DFT results

When Tl₃BiTe [P2₁/m] is calculated with r2SCAN+rVV10, the magnetic moment is 0.00 μB per atom.